{"compound": "a-Ho0.7Si0.3O1.65 on top of GaN", "method": "r2SCAN with hybrid band edges", "remark": "a learned potential made the glass; this method failed a lab check: barrier for electrons; 4f levels left out", "electron barrier [eV]": 2.13}
{"compound": "Pbcn MgTe2O5 (010) with a Pnma GeSe (100) overlayer", "method": "r2SCAN+rVV10 with HSE06 band edges", "valence offset (film less substrate) [eV]": 1.51, "conduction offset (film less substrate) [eV]": -0.429}
{"compound": "Fm-3m BaSe (100)/I4/mmm Sr4P2O (001) interface, coincidence cell 2", "method": "r2SCAN+rVV10", "work of separation [J/m²]": 0.464, "shortest distance across [Å]": 3.07, "interface dipole [eV]": -0.118}
{"compound": "Pm-3m VRh3(110) on R-3m AgScO2(01-12)", "method": "r2SCAN+rVV10 with HSE06 band edges", "remark": "this method failed a lab check: a barrier's change between two metals on one substrate", "electron barrier [eV]": 1.13, "hole barrier [eV]": 2.39}
{"compound": "Ti3Pt on a-SiO2", "method": "r2SCAN with HSE06 band edges", "remark": "a learned potential made the glass; doubtful", "hole barrier [eV]": 5.57}
{"compound": "Pm-3m LuMg (111)/P2_1/c La2Si2O7 (001) interface, coincidence cell 2", "method": "r2SCAN+rVV10", "remark": "this method failed a lab check: work of separation", "work of separation [J/m²]": 2.04}
{"compound": "Cmce P (010)/P31c Si3N4 (10-10) interface", "method": "r2SCAN+rVV10", "work of separation [J/m²]": 0.912, "shortest distance across [Å]": 2.36, "interface dipole [eV]": -0.864}
{"compound": "chalcopyrite magnesium silicon arsenide", "method": "r2SCAN+rVV10", "volume [Å³ per atom]": 23.2}
{"compound": "Pm-3m BaSnO3 (110) with a Fm-3m NaBr (110) overlayer, coincidence cell 3", "method": "r2SCAN+rVV10 with HSE06 band edges", "valence offset (film less substrate) [eV]": -0.605, "conduction offset (film less substrate) [eV]": 2.15}
{"compound": "P6_3/mmc Ru (10-10)/I4/mmm Sr2ZnN2 (110) stack", "method": "r2SCAN+rVV10 with HSE06 band edges", "remark": "this method failed a lab check: a barrier's change between two metals on one substrate", "electron barrier [eV]": -0.0441, "hole barrier [eV]": 1.66}
{"compound": "Ir (111) on top of rutile-structured SnO2 (101)", "method": "r2SCAN+rVV10 with HSE06 band edges", "electron barrier [eV]": 0.381}
{"compound": "Ag(111) on N-ended Ti3AlN(001) (antiperovskite structure)", "method": "r2SCAN+rVV10", "work of separation [J/m²]": 1.88, "work of adhesion (at most twice the metal's surface energy) [J/m²]": 1.88, "contact angle [degrees]": 58.6, "spacing [Å]": 2.42}